We ran r2SCAN on a free-standing wire, 0.47 nm across and running along [010], of rhodium silicide (RhSi) in Pnma (4-atom Rh$_{2}$Si$_{2}$ repeat unit) and found that its average bond length change upon relaxation from the ideal cut is -5.7 % and its maximum wire width measured from nucleus to nucleus is 3.3 angstrom.
When a free-standing wire, 0.75 nm across and running along [110], of titanium nitride (TiN) in Fm$\bar{3}$m (14-atom Ti$_{7}$N$_{7}$ repeat unit) is calculated with r2SCAN (remark: magnetic here, unlike the bulk, perhaps spuriously), the average bond length change upon relaxation from the ideal cut is -2.9 % and the maximum wire width measured from nucleus to nucleus is 6.8 angstrom.
We ran r2SCAN on a free-standing wire, 0.44 nm across and running along [010], of titanium disilicide (TiSi$_{2}$) in Fddd (a < b < c setting, 9 atoms per wire unit cell, composition Ti$_{3}$Si$_{6}$) (remark: partly reconstructed from the ideal cut; magnetic here, unlike the bulk, perhaps spuriously) and found that its average bond length change upon relaxation from the ideal cut is 0.9 % and its maximum wire width measured from nucleus to nucleus is 2.9 angstrom.
We ran r2SCAN on a free-standing wire, 0.82 nm across and running along [100], of ruthenium aluminide (RuAl) in Pm$\bar{3}$m (12-atom Al$_{6}$Ru$_{6}$ repeat unit) (remark: magnetic here, unlike the bulk, perhaps spuriously) and found that its average bond length change upon relaxation from the ideal cut is -1.3 % and its maximum wire width measured from nucleus to nucleus is 7.2 angstrom.
When a free-standing 0.48 nm diameter [110] nanowire of WSi2 in I4/mmm (6 atoms per repeat, as W2Si4) is calculated with r2SCAN (remark: partly reconstructed from the ideal cut; magnetic here, unlike the bulk, perhaps spuriously), the average bond length change upon relaxation from the ideal cut is -0.7 % and the maximum wire width measured from nucleus to nucleus is 3.3 angstrom.
When a free-standing wire, 0.75 nm across and running along [111], of cobalt monosilicide (CoSi) in P2$_{1}$3 (32-atom Co$_{16}$Si$_{16}$ repeat unit) is calculated with r2SCAN (remark: partly reconstructed from the ideal cut; magnetic here, unlike the bulk, perhaps spuriously), the average bond length change upon relaxation from the ideal cut is 0.2 % and the maximum wire width measured from nucleus to nucleus is 7.3 angstrom.
When a free-standing wire, 0.61 nm across and running along [100], of copper (Cu) in Fm$\bar{3}$m (9 atoms per period) is calculated with r2SCAN, the average bond length change upon relaxation from the ideal cut is -2.1 % and the maximum wire width measured from nucleus to nucleus is 4.8 angstrom.
We ran r2SCAN on a free-standing 0.78 nm diameter [110] nanowire of NbP in I41md (14 atoms per repeat, as Nb7P7) (remark: magnetic here, unlike the bulk, perhaps spuriously) and found that its average bond length change upon relaxation from the ideal cut is -1.1 % and its maximum wire width measured from nucleus to nucleus is 6.4 angstrom.
When a free-standing wire, 0.46 nm across and running along [110], of cobalt (Co) in Fm$\bar{3}$m (4 atoms per period) is calculated with PBEsol, the average bond length change upon relaxation from the ideal cut is -3.8 % and the maximum wire width measured from nucleus to nucleus is 3.2 angstrom.
When a free-standing wire, 0.95 nm across and running along [110], of tantalum arsenide (TaAs) in I4$_{1}$md (20-atom Ta$_{10}$As$_{10}$ repeat unit) is calculated with r2SCAN (remark: partly reconstructed from the ideal cut), the average bond length change upon relaxation from the ideal cut is 7.9 % and the maximum wire width measured from nucleus to nucleus is 8.1 angstrom.
When a free-standing wire, 1.58 nm across and running along [2$\bar{1}$$\bar{1}$0], of molybdenum phosphide (MoP) in P$\bar{6}$m2 (44-atom Mo$_{22}$P$_{22}$ repeat unit) is calculated with r2SCAN (remark: magnetic here, unlike the bulk, perhaps spuriously), the average bond length change upon relaxation from the ideal cut is -0.7 % and the maximum wire width measured from nucleus to nucleus is 15.5 angstrom.
When a free-standing 0.49 nm diameter [111] nanowire of Ta in Im-3m (3 atoms per repeat) is calculated with r2SCAN (remark: magnetic here, unlike the bulk, perhaps spuriously), the average bond length change upon relaxation from the ideal cut is -6.7 % and the maximum wire width measured from nucleus to nucleus is 2.4 angstrom.
We ran r2SCAN on a free-standing wire, 0.48 nm across and running along [100], of trimolybdenum silicide (Mo$_{3}$Si) in Pm$\bar{3}$n (6-atom Mo$_{4}$Si$_{2}$ repeat unit) and found that its average bond length change upon relaxation from the ideal cut is -4.9 % and its maximum wire width measured from nucleus to nucleus is 2.9 angstrom.
When a free-standing wire, 0.94 nm across and running along [2$\bar{1}$$\bar{1}$0], of ruthenium (Ru) in P6$_{3}$/mmc (14 atoms per period) is calculated with r2SCAN (remark: magnetic here, unlike the bulk, perhaps spuriously), the average bond length change upon relaxation from the ideal cut is -1.8 % and the maximum wire width measured from nucleus to nucleus is 8.7 angstrom.
We ran r2SCAN on a free-standing wire, 1.68 nm across and running along [100], of iridium (Ir) in Fm$\bar{3}$m (60 atoms per period) and found that its average bond length change upon relaxation from the ideal cut is -1.1 % and its maximum wire width measured from nucleus to nucleus is 16.2 angstrom.
We ran r2SCAN on a free-standing wire, 1.18 nm across and running along [111], of molybdenum (Mo) in Im$\bar{3}$m (19 atoms per period) and found that its average bond length change upon relaxation from the ideal cut is -2.0 % and its maximum wire width measured from nucleus to nucleus is 9.9 angstrom.
When a free-standing 0.43 nm diameter [100] nanowire of CuAl2 in I4/mcm (6 atoms per repeat, as Al4Cu2) is calculated with r2SCAN (remark: partly reconstructed from the ideal cut), the average bond length change upon relaxation from the ideal cut is -0.8 % and the maximum wire width measured from nucleus to nucleus is 3.2 angstrom.
When a free-standing wire, 1.52 nm across and running along [110], of gold (Au) in Fm$\bar{3}$m (30 atoms per period) is calculated with r2SCAN, the average bond length change upon relaxation from the ideal cut is -0.6 % and the maximum wire width measured from nucleus to nucleus is 14.0 angstrom.
We ran r2SCAN on a free-standing 0.78 nm diameter [110] nanowire of RuSi in Pm-3m (16 atoms per repeat, as Ru8Si8) (remark: magnetic here, unlike the bulk, perhaps spuriously) and found that its average bond length change upon relaxation from the ideal cut is -2.2 % and its maximum wire width measured from nucleus to nucleus is 6.6 angstrom.
When a free-standing wire, 1.16 nm across and running along [10$\bar{1}$0], of osmium (Os) in P6$_{3}$/mmc (36 atoms per period) is calculated with r2SCAN (remark: magnetic here, unlike the bulk, perhaps spuriously), the average bond length change upon relaxation from the ideal cut is -1.6 % and the maximum wire width measured from nucleus to nucleus is 10.6 angstrom.
When a free-standing wire, 0.55 nm across and running along [110], of scandium trialuminide (Al$_{3}$Sc) in Pm$\bar{3}$m (8-atom Al$_{6}$Sc$_{2}$ repeat unit) is calculated with r2SCAN, the average bond length change upon relaxation from the ideal cut is -0.4 % and the maximum wire width measured from nucleus to nucleus is 3.9 angstrom.
When a free-standing wire, 2.04 nm across and running along [110], of silver (Ag) in Fm$\bar{3}$m (55 atoms per period) is calculated with r2SCAN, the average bond length change upon relaxation from the ideal cut is -0.5 % and the maximum wire width measured from nucleus to nucleus is 20.0 angstrom.
We ran r2SCAN on a free-standing wire, 0.91 nm across and running along [100], of nickel monoaluminide (NiAl) in Pm$\bar{3}$m (16-atom Al$_{8}$Ni$_{8}$ repeat unit) (remark: magnetic here, unlike the bulk, perhaps spuriously) and found that its average bond length change upon relaxation from the ideal cut is -1.3 % and its maximum wire width measured from nucleus to nucleus is 8.2 angstrom.
We ran r2SCAN on a free-standing wire, 1.06 nm across and running along [100], of molybdenum disilicide (MoSi$_{2}$) in I4/mmm (21-atom Mo$_{7}$Si$_{14}$ repeat unit) (remark: magnetic here, unlike the bulk, perhaps spuriously) and found that its average bond length change upon relaxation from the ideal cut is -1.6 % and its maximum wire width measured from nucleus to nucleus is 10.1 angstrom.